Formula; Case; Functional; Remark; Result
amorphous Ba0.6Sc0.4O1.2/GaN gate stack; -; r2SCAN with hybrid band edges; "a learned potential made the glass; this method failed a lab check: barrier for electrons"; electron barrier 1.424 eV
SiGe (Ge content 84.375%)/SiGe (Ge content 28.125%) heterojunction grown on Si0.25Ge0.75(110); -; HSE06 + spin-orbit coupling; -; "electron barrier from the first layer into the second -0.343 eV; hole barrier from the first layer into the second 0.381 eV; computed first layer's gap 0.885 eV; computed second layer's gap 0.923 eV"
Sn substituting for Ge or Si at the Ti5Si3(0001)/Si0.5Ge0.5(111) interface; at a coverage of 1.88 × 10¹⁴ atoms cm⁻²; HSE06; "another sort of site lies lower; the contact is strongly strained; an idealized interface; the same calculation in r2SCAN failed its lab check"; "energy relative to the main interface site (in place of Si, in the interior of Si0.5Ge0.5) 0.67 eV; energy relative to the main interface site (in place of Si, in the third atomic layer of Si0.5Ge0.5) 0.43 eV; energy relative to the main interface site (in place of Si, in the second atomic layer of Si0.5Ge0.5) 0.00 eV; energy relative to the main interface site (in place of Si, in the interior of Ti5Si3) 0.86 eV"
In0.9375Ga0.0625As0.75Sb0.25/In0.25Al0.75As0.1875Sb0.8125 heterojunction grown on GaSb(001); -; HSE06 + spin-orbit coupling; -; "electron barrier from the first layer into the second 1.321 eV; hole barrier from the first layer into the second 0.020 eV; computed first layer's gap 0.074 eV; computed second layer's gap 1.416 eV"
InGaSb2(100) [zincblende (110)] on a ZnTe(110) substrate; -; r2SCAN+rVV10 with dielectric-dependent hybrid r2SCAN band edges; not checked against measurements; "valence offset (film less substrate) 1.08 eV; conduction offset (film less substrate) -1.17 eV"
Na3AgO2(110) on a ZnGa2O4(100) substrate; -; r2SCAN+rVV10 with HSE06 band edges; -; "valence offset (film less substrate) 2.00 eV; conduction offset (film less substrate) -0.13 eV"
Pnma Ir3Si4(100) on P3121 Te(10-10); -; r2SCAN+rVV10; -; "shortest distance across 2.54 Å; interface dipole 0.14 eV"
NbIr(110) grown on SrTiN2(001); -; r2SCAN+rVV10; -; "shortest distance across 2.07 Å; interface dipole 3.55 eV"
GaSb/ZnCdSe (Zn content 6.25%) heterojunction grown on GaSb(110); -; HSE06 + spin-orbit coupling; this method failed a lab check: barrier for electrons; electron barrier from the first layer into the second -0.675 eV
Pm-3m K3AuO(110) on Pnnm FeP2(010); -; r2SCAN+rVV10 with HSE06 band edges; -; "valence offset (film less substrate) 0.64 eV; conduction offset (film less substrate) 0.44 eV"
CuBr(110) on a ZnSe(110) substrate; -; HSE06; not checked against measurements; "valence offset (film less substrate) 0.48 eV; conduction offset (film less substrate) 0.31 eV"
hexagonal C(0001)/LiTaO3(11-20) contact; -; r2SCAN+rVV10 with HSE06 band edges; this method failed a lab check: a barrier's change between two metals on one substrate; "electron barrier 1.01 eV; hole barrier 4.23 eV"
amorphous SiO1.45N0.36/Si3Ge gate stack; -; r²SCAN; "a learned potential made the glass; this method failed its lab check"; "insulator density 2.407 g/cm³; insulator's optical permittivity 2.474"
Pd(001) on ZnAl2O4(001) (spinel structure); -; r2SCAN+rVV10; this method failed a lab check: a work of adhesion's change between two substrates; "work of separation 1.15 J/m²; work of adhesion (at most twice the metal's surface energy) 1.15 J/m²; contact angle 117 degrees"
AlGaAs2(100) [zincblende (110)] grown on AlInAs2(100) [zincblende (110)]; -; r2SCAN+rVV10; -; "work of separation 1.89 J/m²; shortest distance across 2.46 Å; interface dipole -0.04 eV"
amorphous Al2O3/crystalline IrMo interface, with 7 O/nm² at the interface; -; r²SCAN; a learned potential made the glass; "work function of the parted electrode 5.867 eV; unrelaxed work of separation 1.887 J/m²"
Cmcm ZrSi(010) on I4/mmm Li2CN2(101); -; r2SCAN+rVV10; -; "shortest distance across 2.37 Å; interface dipole 1.12 eV"
amorphous Hf0.7Sr0.3O1.7/4H-SiC gate stack; -; r2SCAN with hybrid band edges; "a learned potential made the glass; this method failed a lab check: barrier for electrons"; electron barrier 0.411 eV
LiTl(100)/InGa3N4(010) [wurtzite (11-20)] contact; -; r2SCAN+rVV10 with HSE06 band edges; this method failed a lab check: a barrier's change between two metals on one substrate; "electron barrier 0.14 eV; hole barrier 2.05 eV"
amorphous HfO2/crystalline Hf3AlC4 interface, with 2 O/nm² at the interface; -; r2SCAN with HSE06 band edges; "a learned potential made the glass; doubtful"; hole barrier 4.405 eV
LaPt5/GaN(000-1) Schottky contact; -; r2SCAN with HSE06 band edges; this method failed its lab check; "electron barrier 2.15 eV; hole barrier 1.00 eV"
vertical HfS2/ZrNCl heterostructure of monolayers; -; HSE06 with r2SCAN's spin-orbit shift; -; "computed lower sheet's gap 2.881 eV; computed upper sheet's gap 2.007 eV"
interface between W(110) and HfO2(−111) (baddeleyite structure); -; r2SCAN+rVV10; this method failed a lab check: a work of adhesion's change between two substrates; "work of separation 1.93 J/m²; work of adhesion (at most twice the metal's surface energy) 1.93 J/m²; contact angle 120 degrees"
amorphous Al2O3/largely disordered NbTl interface, with 2 O/nm² at the interface; -; r2SCAN with HSE06 band edges; "a learned potential made the glass; doubtful"; hole barrier 4.281 eV